Compound	Symmetry	Case	Functional	Remark	Result	measured
ordered Sn0.5Si0.5O2	Pmn2_1, no. 31	-	rigid-ion Morse (force field)	-	average volume per atom 10 Å^3/atom	-
Sc2InN3	Immm	at 2 GPa	PBE	-	static relative permittivity 46	-
AsB3N2	P6_3/mmc, no. 194	-	rVV10	without LO-TO splitting	top zone-centre optical mode 1389 1/cm	-
C2Ge3PbSi4	R3m, no. 160	(0001) plane strained biaxially by -1.2%	LDA	-	electronic DOS in a window of about ±0.2 eV centered on the Fermi energy 0.257 states/eV per atom	-
MoNbS4	-	two-dimensional crystal, +3% in-plane uniaxial strain perpendicular to the shortest lattice vector	r2SCAN	-	electronic DOS in a window of about ±0.2 eV centered on the Fermi energy 0.434 states/eV per atom	-
Sn2WMoS8	Pmm2	-	rVV10	-	heat of formation -0.4 eV atom⁻¹	-
CdSnAs2	R3m	-	PET-OMAD-S (machine-learned potential)	-	heat of formation 0.0 eV atom⁻¹	CdSnAs2 (I-42d): formation enthalpy = -60.7 kJ/mol
InN3ScY	I4mm, no. 107	(100) plane strained biaxially by +2%	GLLB-SC	-	computed minimum direct energy gap 1.719 eV	-